DFT results

orthorhombic AuScY2 [Imm2], (010) surface plane, 10.2 Å film; r2SCAN; density of states within about 0.2 eV of the Fermi level 1.460 states/eV per atom
NiAl2, (100) film, about 8 Å thick ({100} on the underlying tetragonal axes), with Si for the outermost Al; LDA (remark: doubtful); density of states within about 0.2 eV of the Fermi level 0.350 states/eV per atom
tetragonal CeCu2Si2 [I4/mmm]; HSE06 (remark: doubtful: the average over energy may be far from the value at the Fermi level itself, and can even change the other way); density of states within about 0.2 eV of the Fermi level 0.607 states/eV per atom
rhombohedral SrZn3 [R-3m]; PBEsol; density of states within about 0.2 eV of the Fermi level 0.482 states/eV per atom; mean Fermi velocity 6.671 10⁵ m/s; shear modulus (Hill average) 24.33 GPa; Young's modulus (Hill average) 62.37 GPa; elastic constant C11 118.0 GPa; elastic constant C12 34.08 GPa
tetragonal NiPtRhW [I-4m2], (100) surface plane, 5.7 Å film; HSE06; density of states within about 0.2 eV of the Fermi level 0.614 states/eV per atom
orthorhombic NaO3 (sodium ozonide) [Imm2], (010) surface plane, 8.1 Å film; r2SCAN; density of states within about 0.2 eV of the Fermi level 0.353 states/eV per atom
monoclinic Cu2NiSn4 [C2/m]; BEEF-vdW; density of states within about 0.2 eV of the Fermi level 0.351 states/eV per atom
inverse Heusler AlCoFe2; PBEsol+SOC; density of states within about 0.2 eV of the Fermi level 0.776 states/eV per atom; largest spin moment on one atom 2.465 μB; largest orbital moment on one atom, in size 0.046 μB
SrMgPdGe2 [I-4m2], (100) surface, 8.6 Å film; r2SCAN (remark: doubtful); density of states within about 0.2 eV of the Fermi level 0.454 states/eV per atom
rhombohedral AgAu4Ga2La [R-3m], (11-20) surface plane, 4.4 Å film; r2SCAN+D4 (remark: doubtful); density of states within about 0.2 eV of the Fermi level 0.650 states/eV per atom
V5W4Ru, (101) film, about 9 Å thick ({510} on the underlying cubic axes); LDA; density of states within about 0.2 eV of the Fermi level 0.996 states/eV per atom
hexagonal AsNiPZr2 [P63/mmc], (11-20) surface plane, 5.7 Å film; r2SCAN; density of states within about 0.2 eV of the Fermi level 0.599 states/eV per atom
trigonal Au2Ga2Zn [P-3m1]; TASK; density of states within about 0.2 eV of the Fermi level 0.254 states/eV per atom
rhombohedral Co3IrNi [R3m], (11-20) surface plane, 6.4 Å film; BEEF-vdW; density of states within about 0.2 eV of the Fermi level 1.277 states/eV per atom; spin polarisation near the Fermi level -40.43 %; largest spin moment on one atom 1.871 μB
tetragonal Cr5Ir [P4/mmm]; r2SCAN (remark: doubtful); density of states within about 0.2 eV of the Fermi level 0.552 states/eV per atom; spin polarisation near the Fermi level 61.32 %; largest spin moment on one atom 2.149 μB
hexagonal In2Ni6SbSn [P-6m2], (11-20) surface plane, 6.2 Å film; r2SCAN; density of states within about 0.2 eV of the Fermi level 0.671 states/eV per atom
trigonal AgInNi2 [P-3m1], (10-10) surface plane, 5.8 Å film; HSE06; density of states within about 0.2 eV of the Fermi level 0.583 states/eV per atom
tetragonal CuRu4Zr5 [P4/mmm], (110) surface plane, 4.6 Å film; HSE06; density of states within about 0.2 eV of the Fermi level 0.575 states/eV per atom
tetragonal IrTi2V2 [I4/mmm]; BLYP; density of states within about 0.2 eV of the Fermi level 1.011 states/eV per atom
Mo4Cr [I4/m], (110) surface, 9.7 Å film; PBEsol; density of states within about 0.2 eV of the Fermi level 0.909 states/eV per atom
tetragonal AuCoSn4 [P4/mmm], (101) surface plane, 11.1 Å film; r2SCAN; density of states within about 0.2 eV of the Fermi level 0.467 states/eV per atom
cubic BCo6Ti2 [Fm-3m], (111) surface plane, 12.5 Å film; r2SCAN (remark: doubtful); density of states within about 0.2 eV of the Fermi level 0.446 states/eV per atom; spin polarisation near the Fermi level -55.44 %; largest spin moment on one atom 1.303 μB
rhombohedral Au2PtSc4Zn [R-3m], (11-20) surface plane, 9.4 Å film; r2SCAN; density of states within about 0.2 eV of the Fermi level 0.821 states/eV per atom
tetragonal Al3Fe4Si [P4/mmm], (110) surface plane, 4.0 Å film; PBEsol+SOC; density of states within about 0.2 eV of the Fermi level 1.003 states/eV per atom; largest spin moment on one atom 1.964 μB; largest orbital moment on one atom, in size 0.063 μB
orthorhombic IrSiY2 [Amm2], (010) surface plane, 4.1 Å film; r2SCAN+D3(BJ)-ATM+SOC; density of states within about 0.2 eV of the Fermi level 0.976 states/eV per atom
ZrAuCu [I4mm]; r2SCAN+SOC; density of states within about 0.2 eV of the Fermi level 0.529 states/eV per atom; mean Fermi velocity 2.236 10⁵ m/s
orthorhombic PdTa3 [Cmmm], (100) surface plane, 10.3 Å film; mTASK; density of states within about 0.2 eV of the Fermi level 0.859 states/eV per atom
tetragonal Bi3InTe4 [I4/mmm], (100) surface plane, 16.0 Å film; BEEF-vdW (remark: doubtful); density of states within about 0.2 eV of the Fermi level 0.526 states/eV per atom
SrPtCuAl5 [Imm2], (010) surface, 10.9 Å film; BEEF-vdW; density of states within about 0.2 eV of the Fermi level 0.388 states/eV per atom
trigonal U2N3 (uranium sesquinitride) [P-3m1]; r2SCAN; density of states within about 0.2 eV of the Fermi level 0.436 states/eV per atom; spin polarisation near the Fermi level 99.89 %; largest spin moment on one atom 1.572 μB
IrCo5 [P-62m]; PBEsol; density of states within about 0.2 eV of the Fermi level 1.190 states/eV per atom; spin polarisation near the Fermi level -9.57 %; largest spin moment on one atom 1.702 μB
HfZrTi2N4 [R-3m]; TM; density of states within about 0.2 eV of the Fermi level 0.392 states/eV per atom